{"compound": "amorphous HfO2 with 6.7 OH per nm²", "system": "reaction O-[C4H12NSi]* + Hf(MeCp)2Me2 → O-Hf(MeCp)2Me* + [C4H12NSi]Me (Hf(MeCp)2Me2 = dimethylbis(methylcyclopentadienyl)hafnium) at a full inhibitor layer of bis(dimethylamino)dimethylsilane (bound by SiMe2(NMe2)2 + H* → SiC4H12N* + C2H7N; 1.7 per nm²), 1.19 nm² cell", "method": "rev-vdW-DF2//r2SCAN+rVV10", "remark": "not checked against measurements; crowded by its periodic images; from a constrained structure, not a true saddle; one patch of a glass that a learned potential made; other bonds change too", "ETS − EIS, with the adsorbed state as initial state (IS) [eV]": 3.75}
{"compound": "InGaZnO4 in the amorphous phase", "system": "24 In atoms, no defects, quench #1", "method": "LAK on r2SCAN geometries", "remark": "such values missed their lab check, which had only other elements; a learned potential made the glass", "average magnitude of the ¹¹⁵In quadrupole coupling constant C_Q over all In atoms [MHz]": 212, "average absolute ¹¹⁵In NQCC (C_Q) across the 16 sites bonded to 5 O atoms [MHz]": 234, "average absolute ¹¹⁵In NQCC (C_Q) across the 8 sites bonded to 6 O atoms [MHz]": 169}
{"compound": "gas-phase reaction AlHMe2 + NH3 → AlHMe(NH2) + CH4", "method": "CCSD(T)//PBE0-D3(BJ)", "remark": "not checked against measurements; the barrier from the reactants' complex may be much higher", "ΔH‡ (298 K), one step, relative to separated reactants [kJ mol⁻¹]": 19.2}
{"compound": "substitutional chlorine impurity (Cl_O) in an amorphous oxide of In and Ga in the atomic ratio 3:1", "system": "averaged over sites", "method": "DD-PBE0", "remark": "a learned potential made the glass; not checked against measurements; the sites that gave a value needn't be typical", "V_O filling energy per ½Cl2 (charge 0 vacant, +1 occupied, εF at the CBM, negative if energy is released) [eV]": -1.36}